Calculated properties

The reaction Ru(EtCp)2 → C14H17Ru* + H* (by C-H scission; Ru(EtCp)2 = bis(ethylcyclopentadienyl)ruthenium) at a full inhibitor layer of butanal (bound by butanal → C4H7O* + ½ H2; 6.1 per nm²) on clean Co(0001) (1.47 nm² cell) was studied in rev-vdW-DF2//r2SCAN+rVV10 (remark: not checked against measurements; a structure isn't fully relaxed; from a constrained structure, not a true saddle; the inhibitors move aside, over an unknown barrier), where its apparent barrier (transition state vs. separated reactants) equals 3.80 eV, its activation barrier from the adsorbed state equals 4.25 eV and its ΔE_TS = E_TS(with inhibitor) − E_TS(without inhibitor), best site on each surface equals 4.19 eV.

Si–N bond cleavage in Si(CH3)3-NHSiH3 (a cluster model of SiCN) by HF in aqueous solution (3 further explicit waters, etchant at 1 mol/L, associative path) was studied in ωB97M-V/SMD//B3LYP-D4 (remark: this method missed its lab check; ωB97M-V's Si-N barriers are far below those from measured etch rates), where its gas-phase electronic energy component of the Gibbs free energy of activation at 25 °C equals 147.9 kJ/mol, its ΔΔG‡_solv (continuum model, 25 °C) equals -157.0 kJ/mol, its ΔZPVE term in ΔG‡ (25 °C) equals 8.1 kJ/mol, its thermal enthalpy component of the free energy barrier at 25 °C equals 5.6 kJ/mol and its entropic contribution (−TΔS‡) to the Gibbs free energy of activation at 25 °C equals 37.0 kJ/mol.

Within r2SCAN on r2SCAN+rVV10 geometries, a surface Al atom (bonded to 5 O, and to O of the adsorbate; 2.0 Å below the adsorbate-free surface's top heavy atom) beside intact adsorbed SiMe3(OH) on amorphous Al2O3 with 7.2 OH per nm² (coverage 0.90 per nm²) (remark: one small patch, and a learned potential made the glass; the surface is metastable, as it has a lower form) is found to have a Bader charge on Al in the ground state of 2.53 e and a final-state Bader charge of Al, including the core-hole charge of 2.98 e.

Interstitial Cu in monoclinic HfO2 [P21/c] (net spin 1 μB at charge 0 and 0 μB at charge -1) was studied in HISS (remark: one charge is never the lowest (negative U); the host also self-traps holes; such values missed their lab check), where its photon energy of vertical emission on hole capture at charge -1, if radiative equals 4.40 eV and its vertical photoionization energy for hole emission from charge state 0 equals 6.49 eV.